First-principles data

C13H13NO (P-1) by DFT-HSE06 => calculated minimum direct energy gap 4.51 eV, calculated Eg (with SOC) 4.50 eV